Computed values

ZnZrTe2 (space group Amm2); r2SCAN; electrons per atom (filled shells, Zn 3d): 10; band centre from the Fermi level (filled shells, Zn 3d): -7.72 eV; electrons per atom (filled shells, Zr 4d): 3.2; band centre from the Fermi level (filled shells, Zr 4d): -2.82 eV; electrons per atom (filled shells, Te 5s): 1.8; band centre from the Fermi level (filled shells, Te 5s): -12.13 eV
MgNi12Ga3 (space group P4/mmm); r2SCAN; electrons per atom (filled shells, Ni 3d): 8.9; band centre from the Fermi level (filled shells, Ni 3d): -1.93 eV; electrons per atom (filled shells, Ga 4s): 1.3; band centre from the Fermi level (filled shells, Ga 4s): -7.43 eV; electrons per atom (filled shells, Ga 4p): 2.5; band centre from the Fermi level (filled shells, Ga 4p): -4.34 eV